Calculated properties

Au<sub>6</sub>Ca<sub>2</sub>Si<sub>3</sub> in P-62m, no. 189 | r²SCAN | mean atoms-in-molecules (AIM) basin volume for Ca: 13.5 Å^3 | mean atoms-in-molecules (AIM) basin volume for Au: 24.5 Å^3 | mean atoms-in-molecules (AIM) basin volume for Si: 14.2 Å^3